First-principles data

[r²SCAN+U] YCuO3 (Pnma): bulk modulus = 141 GPa
[r²SCAN+rVV10] AlBiSe2F4 (Cmme): net moment = 0.0 μB/atom
[r²SCAN+U+rVV10] NiFeHfO5 (Pca21): volume = 11 Å³/atom
[r²SCAN+rVV10] Sn2GeO4 (Pbam): density = 5.71 g/cm³, energy above competing phases = 112 meV/atom, cohesive energy = 4.76 eV/atom
[r²SCAN+rVV10] ZnLa2S4 (Pnma): energy of formation = -2.0 eV/atom
[r²SCAN] ThCr2Si2-type Ni2LaAs2(001), treated as non-magnetic: work function = 2.1 eV
[r²SCAN+rVV10] ZrAl2S5 (Cmcm): density = 2.61 g/cm³, energy above competing phases = 72 meV/atom, cohesive energy = 4.99 eV/atom
[r²SCAN+rVV10] GeSb2O7 (C2/c): density = 6.64 g/cm³, energy above competing phases = 29 meV/atom, cohesive energy = 4.55 eV/atom
[r²SCAN+U] TiTaO3 (P1): energy of formation = -2.9 eV/atom
[r²SCAN+rVV10] SnS3 (P1): density = 3.64 g/cm³, cohesive energy = 3.55 eV/atom
[r²SCAN] Sr2ZnI6 (Pc): energy of formation = -1.5 eV/atom
[r²SCAN+rVV10] TaScO3S (C2/m): volume = 13 Å³/atom
[PBEsol+DMFT at 600 K with a fixed double counting] Pd3FeSi2 (P2_1/m), double counting: fixed, bands: pbesol, kelvin: 600: magnetic ions' share of the states at the poorer edge of the gap by DMFT, taken as 0 if there is no gap or a wide band sets it = 0.00 %
[r²SCAN+rVV10] SnFr4Te4 (I-42m): energy of formation = -1.0 eV/atom
[r²SCAN+rVV10] cadmium telluride (CdTe) (P4_2/mnm), (100) face: surface energy = 0.2 J/m2
[r²SCAN+rVV10] WTaCuO7 (P2_1): theoretical band gap = 0.4 eV